Calculated properties

compound & space group & case & method & remark & result \\
\hline
Ga$_2$IrLa$_5$ & Pbam & - & SevenNet-0 (machine-learned potential) & without LO-TO splitting & highest zone-center phonon 118 cm⁻¹ \\
Pd2As & Cc & neutral Pd-on-As antisite (8-fold site), 36-atom cell, As-rich & r²SCAN & - & formation energy 2.11 eV \\
Hf$_2$Al$_2$Ti$_2$C$_5$ & R$\bar{3}$m & - & r²SCAN & - & density of states within about 0.4 eV of the Fermi level 0.253 states/eV per atom \\
hexagonal close-packed Ni & - & (11$\bar{2}$0) face, 7.3 Å thick film & GGA-PBEsol & - & magnetic moment 0.72 μB per atom \\